First-principles data

clean tantalum (110) surface, reaction SiCl4 → SiCl3* + Cl* (dissociative adsorption), A = 1.23 nm² per surface cell; transition-state theory on rev-vdW-DF2//r²SCAN+rVV10 (remark: r2SCAN+rVV10 missed its lab check on barriers); log10(rate/s⁻¹) per free site from the gas at 1 Torr, 200 °C 4.3; log10(rate/s⁻¹) per free site from the gas at 1 Torr, 300 °C 3.9; log10(rate/s⁻¹) per free site from the gas at 1 Torr, 400 °C 3.7; log10 k_ads→TS (k in s⁻¹) at 100 °C 11.5; log10 k_ads→TS (k in s⁻¹) at 200 °C 11.7; log10 k_ads→TS (k in s⁻¹) at 300 °C 11.9
HfSi2 (space group No. 63), unsupported (001) film with a thickness of 1.82 nm, made, thickness of 10 atomic planes; PBEsol + non-self-consistent spin-orbit coupling on rescaled r²SCAN geometries; Fermi-level DOS per atom 0.247 states/(eV atom)
pristine Ir(111) slab, band of the Ir-H stretch of IrH bonded to 9 Ir (one mode per cell) at the reacting site before the step Me* + H* → CH4 (earlier: CH4 dissociates at a bond to H), in-plane cell area of 1.0 nm²; DFT-PBEsol; average bond length for the stretching mode 1.599 Å
Si (space group Fd-3m), interstitial Ru at the 90° Shockley partial, Burgers vector 1/6⟨112⟩, line along ⟨110⟩, glide plane (111), core structure: glide set, with the single-period reconstruction, one defect per 15.4 Å of line; DFT-r2SCAN (remark: this method missed its lab check); binding energy to the dislocation in charge state 0 (positive = attractive) 1.14 eV